Simulation summary

Task: estimate the r2SCAN result for GeSiO4 (I41md) (-1% uniaxial strain along [110]) (remark: without LO-TO splitting).
Answer: top zone-centre optical mode 919 cm-1

Q: What does r2SCAN give for monoclinic magnesium cadmium tin telluride Mg$_2$CdSnTe$_4$ (P2/m)?
A: The maximum zone-centre vibrational frequency of the computational cell is 210.3 cm-1.

Task: estimate the MACE-MPA-0 (machine-learned potential) result for gamma-CsPbI3 (Pnma) (-0.5% biaxial strain in the (001) plane).
Answer: min. optical phonon freq. at Γ (imag. as negative) 14.79 cm-1

Q: What does PET-OMAD-S+D3(BJ) (machine-learned potential) give for monoclinic gallium bromide GaBr (C2/m) (remark: without LO-TO splitting)?
A: The top zone-centre optical mode is 321 cm-1.

Q: What does HISS+SOC give for TaVB4 (P6/mmm) (1 + 1 superlattice)?
A: The electronic DOS in a window of about ±0.4 eV centered on the Fermi energy is 0.279 states/eV per atom.

Q: What does r2SCAN+D3(BJ) give for AgCuSn4 (P4/mmm)?
A: The volume is 23.4 Å³/atom.

Task: estimate the PBEsol result for CuSnO2 (P63/mmc).
Answer: formation enthalpy -0.62 eV/atom

Task: estimate the revTPSS result for hexagonal Li-Pd compound Li$_5$Pd (P$\bar{6}$2m).
Answer: electronic DOS in a window of about ±0.2 eV centered on the Fermi energy 0.340 states/eV per atom

Q: What does r2SCAN give for orthorhombic yttrium cobalt carbide YCoC$_2$ (Amm2) (remark: doubtful)?
A: The electrical resistivity at 300 K is 58.6 μΩ cm.

Task: estimate the TM result for trigonal PtSi$_4$C$_4$Sn (P3m1) (+1.5% (11$\bar{2}$0) biaxial strain).
Answer: volume 12.8 Å³/atom

Q: What does MACE-MPA-0 (machine-learned potential) give for Sc4TiC4 (I4/m)?
A: The volume is 13.7 Å³/atom.

Task: estimate the MACE-MPA-0 (machine-learned potential) result for tetragonal strontium calcium oxide SrCaO$_2$ (P$\bar{4}$m2).
Answer: volume 20.5 Å³/atom

Q: What does r2SCAN-L give for tetragonal SbSO (I4/mmm)?
A: The electronic DOS in a window of about ±0.2 eV centered on the Fermi energy is 0.078 states/eV per atom.

Task: estimate the PBEsol+D3(BJ) result for InGa5P6 (R3).
Answer: formation enthalpy -0.32 eV/atom

Task: estimate the HSE06+D3(BJ) result for Si5GeP6 (Cm) (remark: doubtful).
Answer: m$_e$* 0.34 m_0

Task: estimate the PBEsol result for Ti2AlSb3 (P-4m2).
Answer: formation enthalpy -0.44 eV/atom

Task: estimate the r2SCAN-L result for trigonal scandium titanium nitride ScTiN (P3m1) (lattice parameters set to ScZrN values).
Answer: theoretical band gap E$_g$ 0.00 eV

Q: What does r2SCAN give for rhombohedral yttrium tantalum nitride YTaN$_2$ (R$\bar{3}$m)?
A: The ρ$_{0λ}$ within the basal plane is 9.294 10⁻¹⁶ Ω m² and the c-axis resistivity–mean free path product is 14.88 10⁻¹⁶ Ω m².

Task: estimate the r2SCAN result for WFe3Si2 (P4/mmm) (+1.5% uniaxial strain along [100]).
Answer: c lattice constant 8.927 Å, density ρ 10.13 g/cm³, avg. NN distance r$_{NN}$ 2.389 Å, shortest Fe nearest-neighbour distance 2.333 Å, maximum first-shell bond length around iron 2.758 Å and mean transverse normal strain -0.362 %

Q: What does SCAN+rVV10 give for B1 MgSe (ε_[111] = -0.75%, uniaxial)?
A: The theoretical minimum direct band gap is 3.420 eV.
When unstrained MgSe (zinc blende, F-43m) is measured, the band gap is 4.05 eV (300 K).

Q: What does PBEsol give for rhombohedral magnesium oxide MgO (R3m)?
A: The min. optical phonon freq. at Γ (imag. as negative) is 143.4 cm-1.

Q: What does PBEsol give for trigonal strontium magnesium copper arsenide Sr$_3$Mg$_2$Cu$_2$As$_4$ (P$\bar{3}$m1)?
A: The formation enthalpy is -0.87 eV/atom.

Task: estimate the r2SCAN result for monoclinic Be$_2$Zn$_2$TeS$_3$ (Pm).
Answer: volume 18.9 Å³/atom

Q: What does PBEsol give for orthorhombic Co-Ni-Al compound CoNiAl$_2$ (Pmc2$_1$) (remark: without LO-TO splitting)?
A: The top zone-centre optical mode is 430 cm-1.